Computed values

Within DFT-r2SCAN, an O vacancy near the interface of amorphous Hf0.5Zr0.5O2 on amorphous SiO2 (2.7 Å into the amorphous Hf0.5Zr0.5O2 from interface 1, at a site bonded to 2 Hf + 1 Zr) (remark: one site in one model; shallow levels aren't counted; includes a wider rearrangement of the stack; a lower structure may be missing) is found to have a stable charge state at the a-Hf0.5Zr0.5O2 VBM of 2 e and a q(EF = E_CBM), a-Hf0.5Zr0.5O2 of 0.00 e.